Calculated properties

Calculations on BiIn2Te3 (space group P-3m1) with Meep, on r2SCAN+rVV10 yield a polarization extinction ratio (PER) of the wire grid at 193 nm of 12.8 dB and a transmittance of the wire-grid polariser at a wavelength of 193 nm of 26 %. Calculations on AsBaIn (space group P4/nmm) with Meep, on r2SCAN+rVV10 yield a polarization extinction ratio (PER) of the wire grid at 193 nm of 14.1 dB and a transmittance of the wire-grid polariser at a wavelength of 193 nm of 27 %. With Meep, on r2SCAN, we obtain for ErMn4Si4Zr (space group P4/mmm) a polarization extinction ratio (PER) of the wire grid at 193 nm of 26.4 dB and a transmittance of the wire-grid polariser at a wavelength of 193 nm of 29 %. With Meep, on r2SCAN, we obtain for Sr3CaIr2O9 (space group P-3m1) a polarization extinction ratio (PER) of the wire grid at 193 nm of 20.7 dB and a transmittance of the wire-grid polariser at a wavelength of 193 nm of 35 %. Calculations on N4ScTi3 (space group R-3m) with Meep, on r2SCAN yield a polarization extinction ratio (PER) of the wire grid at 193 nm of 29.1 dB and a transmittance of the wire-grid polariser at a wavelength of 193 nm of 27 %. With Meep, on r2SCAN, we obtain for Mg2Cu3Si (space group P63/mmc) a polarization extinction ratio (PER) of the wire grid at 193 nm of 9.6 dB and a transmittance of the wire-grid polariser at a wavelength of 193 nm of 25 %. Calculations on CaPd2Au3 (space group P6/mmm) with Meep, on r2SCAN yield a polarization extinction ratio (PER) of the wire grid at 193 nm of 8.4 dB and a transmittance of the wire-grid polariser at a wavelength of 193 nm of 22 %. With Meep, on r2SCAN, we obtain for BiHgSb (space group Cm) a polarization extinction ratio (PER) of the wire grid at 193 nm of 6.5 dB and a transmittance of the wire-grid polariser at a wavelength of 193 nm of 21 %. Calculations on Ca4LaTe5 (space group I4/mmm) with Meep, on r2SCAN+rVV10 yield a polarization extinction ratio (PER) of the wire grid at 193 nm of 24.7 dB and a transmittance of the wire-grid polariser at a wavelength of 193 nm of 29 %. Calculations on C4Nb4Ta (space group I4/m) with Meep, on r2SCAN+rVV10 yield a polarization extinction ratio (PER) of the wire grid at 193 nm of 26.0 dB and a transmittance of the wire-grid polariser at a wavelength of 193 nm of 30 %. Calculations on Ba2Zn2As3 (space group C2/m) with Meep, on r2SCAN with the gap of HSE06 yield a polarization extinction ratio (PER) of the wire grid at 193 nm of 16.8 dB and a transmittance of the wire-grid polariser at a wavelength of 193 nm of 29 %. With Meep, on r2SCAN+rVV10, we obtain for GdZnGa3 (space group Pm-3m) a polarization extinction ratio (PER) of the wire grid at 193 nm of 10.4 dB and a transmittance of the wire-grid polariser at a wavelength of 193 nm of 29 %. Calculations on Mg2V4O9 (space group P-1) with Meep, on r2SCAN+U with the gap of HSE06 yield a polarization extinction ratio (PER) of the wire grid at 193 nm of 34.0 dB and a transmittance of the wire-grid polariser at a wavelength of 193 nm of 25 %. With Meep, on r2SCAN, we obtain for CoDySn (space group Pnma) a polarization extinction ratio (PER) of the wire grid at 193 nm of 19.1 dB and a transmittance of the wire-grid polariser at a wavelength of 193 nm of 30 %. Calculations on AlGaMgS4 (space group I-4) with Meep, on r2SCAN with the gap of HSE06 yield a polarization extinction ratio (PER) of the wire grid at 193 nm of 41.0 dB and a transmittance of the wire-grid polariser at a wavelength of 193 nm of 17 %. With Meep, on r2SCAN, we obtain for In7Te (space group Fm-3m) a polarization extinction ratio (PER) of the wire grid at 193 nm of 1.0 dB and a transmittance of the wire-grid polariser at a wavelength of 193 nm of 31 %. Calculations on Mg3OSc6 (space group R-3m) with Meep, on r2SCAN yield a polarization extinction ratio (PER) of the wire grid at 193 nm of 10.0 dB and a transmittance of the wire-grid polariser at a wavelength of 193 nm of 25 %. Calculations on B2Ir5Mg2Ni (space group P4/mbm) with Meep, on r2SCAN yield a polarization extinction ratio (PER) of the wire grid at 193 nm of 22.3 dB and a transmittance of the wire-grid polariser at a wavelength of 193 nm of 28 %. Calculations on double perovskite O6OsSr2Y with Meep, on r2SCAN with the gap of HSE06 yield a polarization extinction ratio (PER) of the wire grid at 193 nm of 7.4 dB and a transmittance of the wire-grid polariser at a wavelength of 193 nm of 63 %. With Meep, on r2SCAN, we obtain for La9Co2In3 (space group P-3m1) a polarization extinction ratio (PER) of the wire grid at 193 nm of 7.5 dB and a transmittance of the wire-grid polariser at a wavelength of 193 nm of 27 %. Calculations on BiSeCl (space group Pnma) with Meep, on r2SCAN+rVV10 with the gap of HSE06 yield a polarization extinction ratio (PER) of the wire grid at 193 nm of 13.5 dB and a transmittance of the wire-grid polariser at a wavelength of 193 nm of 30 %. With Meep, on r2SCAN with the gap of HSE06, we obtain for Hf3O8Sn (space group P2) a polarization extinction ratio (PER) of the wire grid at 193 nm of 6.9 dB and a transmittance of the wire-grid polariser at a wavelength of 193 nm of 57 %. With Meep, on r2SCAN, we obtain for Cu6MnPd12 (space group R-3) a polarization extinction ratio (PER) of the wire grid at 193 nm of 8.3 dB and a transmittance of the wire-grid polariser at a wavelength of 193 nm of 22 %. With Meep, on r2SCAN+rVV10, we obtain for BiIn2Mg (space group P4/mmm) a polarization extinction ratio (PER) of the wire grid at 193 nm of 1.3 dB and a transmittance of the wire-grid polariser at a wavelength of 193 nm of 31 %.